First-principles data

CaSi (Cmcm), stoichiometric crystal / RPBE + transition-state theory with r2SCAN vibrations (remark: the same calculation in r2SCAN missed its lab check on diffusion in compounds; a lower path may exist) / Arrhenius activation energy of the c-axis mass-transport diffusion coefficient of Ca (not the tracer coefficient) at 300 °C: 2.37 eV / log10 of the mass-transport (non-tracer) diffusion coefficient of Ca along the c axis in cm²/s at 100 °C: -32.8 / log10 of the mass-transport (non-tracer) diffusion coefficient of Ca along the c axis in cm²/s at 300 °C: -21.7 / log10 of the mass-transport (non-tracer) diffusion coefficient of Ca along the c axis in cm²/s at 400 °C: -18.6